| crystal | space group | case | functional | remark | γ_surf [J/m2] |
|---|---|---|---|---|---|
| Ru2ZnO6 | P42/mnm | (101) surface, 8.1 Å film | TM | doubtful: it includes the strain energy of another functional's geometry | 1.44 |
| Sc3GeN | P4/mbm | (101) surface, 7.1 Å film | MACE-MPA-0 (machine-learned potential) | - | 1.48 |
| tetragonal Ta3Ag2 | I4/mmm | (110) slab, 7.1 Å slab | r²SCAN | - | 2.01 |
| trigonal K2Pb2AsSb | P3m1 | (11-20) slab, 4.4 Å slab | HSE | - | 0.28 |
| cubic PtGe2 (platinum digermanide) | Fm-3m | (311) slab, 9.0 Å slab | TM | doubtful: it includes the strain energy of another functional's geometry | 1.11 |
| tetragonal TaPd2Cu | I4/mmm | (100) slab, 7.7 Å slab | PET-OMAD-S (machine-learned potential) | - | 2.26 |
| In2TeS | Pmn21 | (110) surface, 15.6 Å film | HSE | doubtful: it includes the strain energy of another functional's geometry | 0.23 |
| rhombohedral Au2Cu3InSn6 | R-3 | (11-20) slab, 3.7 Å slab | r²SCAN | - | 0.54 |
| KInO2 | P63/mmc | (11-20) surface, 6.6 Å film | r2SCAN+D4 | - | 1.03 |
| Ba2CoB2O6 | C2/m | (100) surface, 4.2 Å film | HSE | not the ground state | 0.66 |
| Bi5Sb7 | Cm | (010) surface, 6.6 Å film | r2SCAN+SOC | doubtful: it includes the strain energy of another functional's geometry | 0.42 |
| Sr2MgRhO6 | I4/m | (100) surface, 5.5 Å film | MACE-MPA-0 (machine-learned potential) | not the ground state | 1.00 |
| cubic Li2CdTl | F-43m | (110) slab, 4.8 Å slab | r2SCAN+D4 | doubtful: it includes the strain energy of another functional's geometry | 0.66 |
| Sr2Sc2Bi2S | I4/mmm | (100) surface, 7.3 Å film | HISS | doubtful: it includes the strain energy of another functional's geometry | 0.59 |
| rhombohedral Cd2Zn3S3Se2 | R3m | (11-20) slab, 8.0 Å slab | LDA | doubtful: it includes the strain energy of another functional's geometry | 0.45 |
| orthorhombic PbSnSe2 | Cmmm | (001) slab, 15.1 Å slab | BEEF-vdW | doubtful: it includes the strain energy of another functional's geometry | 0.25 |
| SrLaO4 | Cm | (010) surface, 10.1 Å film | GGA-PBEsol | - | 0.75 |
| orthorhombic CoGa2 | Cmcm | (001) slab, 17.2 Å slab | r2SCAN+rVV10 | - | 1.77 |
| tetragonal Rh8Cu | I4/mmm | (110) slab, 5.6 Å slab | r2SCAN+SOC | doubtful: it includes the strain energy of another functional's geometry | 2.44 |
| tetragonal Ca2PtAu | P4/mmm | (110) slab, 5.0 Å slab | optB88-vdW | doubtful: it includes the strain energy of another functional's geometry | 0.85 |
| tetragonal Fe2ZnAl | I-4m2 | (100) slab, 5.4 Å slab | GGA-PBEsol | - | 2.14 |
| Ga5Al7 | C2/m | (100) surface, 19.7 Å film | HSE | doubtful: it includes the strain energy of another functional's geometry | 0.67 |
| Ba3MgAg2 | P4/mmm | (110) surface, 8.6 Å film | GGA-PBEsol | - | 0.47 |
| Pt5Sn | Cmmm | (100) surface, 10.0 Å film | TM | doubtful: it includes the strain energy of another functional's geometry | 2.01 |
| RhAg3Zn4 | P4/mmm | (110) surface, 8.6 Å film | r2SCAN+D3(BJ)-ATM | doubtful: it includes the strain energy of another functional's geometry | 1.43 |
| NbRuCu | I4mm | (110) surface, 9.1 Å film | BEEF-vdW | doubtful: it includes the strain energy of another functional's geometry | 2.01 |
| orthorhombic HfSbTe | Immm | (100) slab, 7.7 Å slab | HSE | doubtful: it includes the strain energy of another functional's geometry | 1.12 |
| Cr5Ir | P4/mmm | (110) surface, 8.0 Å film | SOGGA | doubtful: it includes the strain energy of another functional's geometry | 3.47 |
| hexagonal SrAl | P63/mmc | (10-10) slab, 11.6 Å slab | r²SCAN | - | 0.83 |
| rhombohedral Sc4IrCu2Al | R-3m | (10-10) slab, 5.3 Å slab | HSE | doubtful: it includes the strain energy of another functional's geometry | 1.64 |
| CdZnO2 | Pna21 | (010) surface, 10.3 Å film | HSE | - | 0.90 |
| Sc2Zr3N4 | P-3m1 | (10-10) surface, 11.1 Å film | HSE | doubtful: it includes the strain energy of another functional's geometry | 2.57 |